Simulation summary

r2SCAN+rVV10 gives Pu4C2Br5 (C2/m) a formation energy per atom of -1.39 eV per atom.

r²SCAN predicts that Mg₂HfZrN₄ (P2/m) has a formation energy per atom of -1.63 eV per atom.

r²SCAN predicts that Y₃Ir₂Ge₄ (C2/m) has a formation energy per atom of -0.88 eV per atom.

r²SCAN gives Ce3Pr2NdN6 (C2/m) a formation energy per atom of -1.64 eV per atom.

r2SCAN+U predicts that FrMn₂F₆ (Fd3̄m) has a formation energy per atom of -2.96 eV per atom.

r²SCAN predicts that La₂PdPt₃Sb₄ (P4̄m2) has a formation energy per atom of -0.99 eV per atom.

r2SCAN+rVV10 predicts that C13H10N4O (P-1) has a formation energy per atom of -0.03 eV per atom.

r²SCAN gives Ba₆Rh₅O₁₅ (R32) a formation energy per atom of -1.98 eV per atom.

r2SCAN+rVV10 predicts that C₁₂H₈N₄O (Fdd2) has a formation energy per atom of 0.09 eV per atom.

r2SCAN+rVV10 predicts that Y₄BiTeSe₂ (P2/m) has a formation energy per atom of -1.69 eV per atom.

r²SCAN gives TaCo₉Al₂ (P4/mmm) a formation energy per atom of -0.17 eV per atom.

r²SCAN gives BaHAsO₄·H₂O (Pbca) a formation energy per atom of -1.74 eV per atom. As measured, BaHAsO4(H2O) (phase not stated) has a formation enthalpy of -1722 kJ/mol (298 K).

r2SCAN+rVV10 gives SrAs₂ (Pnma) a formation energy per atom of -0.92 eV per atom.

r2SCAN+rVV10 predicts that La₆Au₂NS (P2₁/c) has a formation energy per atom of -1.16 eV per atom.

r²SCAN gives Zn₆Ga₁₂Al (R3̄) a formation energy per atom of 0.08 eV per atom.

r²SCAN predicts that Sr₃Pd₂P₃ (Cmcm) has a formation energy per atom of -1.12 eV per atom.